## 3-layer MoS2 slab with the stacking sequence AbA BcB CaC, stacking written from the bottom layer up, anion sites capitalized, field-effect doping with two symmetric gates, 300 K electronic temperature, no relaxation upon doping
r2SCAN+rVV10 results
remark: not checked against measurements
fraction of free carriers localised on layer 1 from the bottom at an electron concentration of 1×10¹³ cm⁻²: 0.56
fraction of free carriers localised on layer 2 from the bottom at an electron concentration of 1×10¹³ cm⁻²: 0.24
fraction of free carriers localised on layer 3 from the bottom at an electron concentration of 1×10¹³ cm⁻²: 0.20
fraction of free carriers localised on layer 1 from the bottom at an electron concentration of 3×10¹³ cm⁻²: 0.49
fraction of free carriers localised on layer 2 from the bottom at an electron concentration of 3×10¹³ cm⁻²: 0.18
fraction of free carriers localised on layer 3 from the bottom at an electron concentration of 3×10¹³ cm⁻²: 0.33